According to r2SCAN meta-GGA, the random-alloy phase of ZnxPd1−xS (x = 0.633) (F-43m) (remark: The cell didn't keep the structure that is given, since its atoms lie 0.35 Å (rms) from their sites and it was strained by 6%, so its values are those of a distorted form) has a mixing energy of 64.1 meV/atom, an interaction parameter of 0.552 eV per shared site, a net spin moment of 0.00 μB/atom, a density of 4.89 g/cm³ and a volume above Vegard's law of -1.7 %.